Simulation summary

Crystal  Symmetry  Case  Theory  Remark  Result  experiment
CdHg₅Te₆  P31m  -  MACE-MPA-0 (machine-learned potential)  -  single-crystal elastic constant C44 11.11 GPa; Poisson's ratio (Voigt–Reuss–Hill average) 0.332; longitudinal sound velocity vl (polycrystalline) 2.713 km/s; isotropic aggregate VS 1.359 km/s; elastic-constant Debye temperature TD 136.2 K  -
BaCaAu₂Si₂  Pmm2  ε_[001] = -1.5%, uniaxial  PBEsol  doubtful  E(ε) − E(0) 1.739 meV atom⁻¹  -
VS₂ (vanadium disulfide)  -  sheet  PBE  without LO-TO splitting  highest Γ-point phonon frequency 424 cm-1  -
Ga₅Al₃N₈  Cm  Cm-ordered, unlike-pair fraction 50%  PBEsol  doubtful: it includes the strain energy of another functional's geometry  ΔE vs. P3m1 order -3.074 meV atom⁻¹  -
BAl₃As₃Sb  Ima2  -  PBEsol  -  crystallographic density Dx 4.175 g cm⁻³; average distance from each atom to its closest neighbor 2.293 Å; lattice parameter along the a axis 7.869 Å; unit cell dimension b 7.923 Å; c lattice constant 11.18 Å; mean bond length between the B site and its 4 nearest neighbours 2.201 Å  -
LiAg₂Al₂  P4/nmm  -  PBEsol  -  crystallographic density Dx 4.968 g cm⁻³; average distance from each atom to its closest neighbor 2.647 Å; lattice parameter along the a axis 3.885 Å; c lattice constant 12.25 Å; average distance from the Ag site to its first coordination shell 2.732 Å  -
Hg₂SSe  P3m1  -  BLYP  -  volume per atom 31 Å^3/atom  -
Mn2HfTiO6  R3  -  PBEsol  -  crystallographic density Dx 6.439 g cm⁻³; average distance from each atom to its closest neighbor 1.981 Å; lattice parameter along the a axis 5.219 Å; c lattice constant 14.18 Å; mean bond length between the Hf site and its 6 nearest neighbours 2.079 Å  -
wurtzite beryllium oxide  P6₃mc  (0001) plane strained biaxially by +1%, remaining dimensions unchanged  LDA  -  computed minimum vertical band gap 7.792 eV  unstrained BeO (P63mc): band gap 10.4 eV
NiSi2  Fm-3m  -  vdW-DF-cx  -  softest optical mode frequency at q = 0 (negative if unstable) 306.3 cm-1  -
TiTa  Cmmm  ε_biax = -0.5% in the (010) plane  EAM (force field)  -  E(ε) − E(0) 0.687 meV atom⁻¹; avg. in-plane stress (+ = tension) -1.245 GPa  -
LaTe (lanthanum monotelluride)  Fm3̄m  with the lattice vectors of LaSe  AM05  -  density of states N(E) averaged over approximately EF ± 0.2 eV 0.558 states/eV per atom; ⟨vF⟩ 7.599 10⁵ m/s  -